- CaCu3Ir4O12 (Im-3): r2SCAN magnetisation 0.052 T, spin polarisation at Fermi level -74 %
- AgWCl6 (silver tungsten chloride) (#2): r2SCAN+U+rVV10 magnetisation 0.062 T
- Cs2CaPuI6 (cesium calcium plutonium iodide) (#225): r2SCAN+rVV10 magnetisation 0.15 T
- CePdPb (P-62m): r2SCAN magnetisation 0.17 T, spin polarisation at Fermi level 29 %
- ordered NbSe1.5S0.5 (#156): r2SCAN+rVV10 magnetisation 0.15 T, spin polarisation at Fermi level -62 %
- La-In-Ga compound La3InGa3 (#12): r2SCAN magnetisation 0.076 T, spin polarisation at Fermi level 56 %
- Mg-V-Ni compound MgVNi6 (#123): r2SCAN magnetisation 0.076 T, spin polarisation at Fermi level -81 %
- Fe2Pu3N6 (iron plutonium nitride) (#139): r2SCAN magnetisation 0.032 T, spin polarisation at Fermi level 54 %
- Sc4Co3Pt (Pmmm): r2SCAN magnetisation 0.10 T, spin polarisation at Fermi level 44 %
- K3CdF6 (potassium cadmium fluoride) (#2): r2SCAN magnetisation 0.065 T, spin polarisation at Fermi level -100 %
- V12Ge3P (#47): r2SCAN magnetisation 0.039 T, spin polarisation at Fermi level -13 %
- Ce-Cu-Al compound CeCu2Al3 (#191): r2SCAN magnetisation 0.12 T, spin polarisation at Fermi level 27 %
- Mn3Cu4Ge2 (manganese copper germanide) (#189): r2SCAN magnetisation 1.04 T, spin polarisation at Fermi level 9 %
- CoGe2F6 (#15): r2SCAN+U magnetisation 0.26 T
- Fe-Ni-Zn compound FeNi2Zn (#123): r2SCAN magnetisation 0.99 T, spin polarisation at Fermi level -43 %
- Tl2NiPu3O12 (thallium nickel plutonium oxide) (#12): r2SCAN magnetisation 0.23 T